Simulation summary

| compound | symmetry | theory | remark | highest optical phonon frequency at Γ [cm^-1] |
|---|---|---|---|---|
| vanadium platinum telluride (VPtTe4) | P-3m1, #164 | r2SCAN+rVV10 | without LO-TO splitting | 226 |